First-principles data

Crystal & Functional & Remark & Harmonic (Allen-Feldman) thermal conductivity at 100 K [W/m·K] & Harmonic (Allen-Feldman) thermal conductivity at 150 K [W/m·K] & Harmonic (Allen-Feldman) thermal conductivity at 200 K [W/m·K] & Harmonic (Allen-Feldman) thermal conductivity at 250 K [W/m·K] & Harmonic (Allen-Feldman) thermal conductivity at 400 K [W/m·K] & Harmonic (Allen-Feldman) thermal conductivity at 500 K [W/m·K] \\
\hline
non-crystalline Hf0.7Si0.3O2 & r²SCAN+rVV10 & a learned potential made the glass; this method failed its lab check; its conductivities tend to be low & 0.347 & 0.472 & 0.567 & 0.637 & 0.756 & 0.795 \\
non-crystalline HfO2-TiO2-Ta2O5-ZrO2 (20.9 mol% TiO2, 11 mol% ZrO2 and 9.9 mol% Ta2O5, balance HfO2) & r²SCAN+rVV10 & a learned potential made the glass; this method failed its lab check; its conductivities tend to be low & 0.395 & 0.552 & 0.673 & 0.763 & 0.913 & 0.961 \\
non-crystalline Ge12Sb19Se41Te28 & r²SCAN+rVV10 & a learned potential made the glass; this method failed its lab check; its conductivities tend to be low & 0.123 & 0.129 & 0.131 & 0.132 & 0.133 & 0.133 \\
non-crystalline Si0.77Zn0.23O1.77 & r²SCAN+rVV10 & a learned potential made the glass; the cells have voids; this method failed its lab check; its conductivities tend to be low & 0.423 & 0.570 & 0.672 & 0.745 & 0.876 & 0.924 \\